We ran GW (G0W0@PBEsol) on wurtzite MgTe and found that its computed direct gap Eg,dir is 3.483 eV. Experimentally, it has a band gap of 3.49 eV (β, wurtzite, direct).

When Mn2SnTiO6 in R3 is calculated with DFT-LDA, the computed direct gap Eg,dir is 0.674 eV.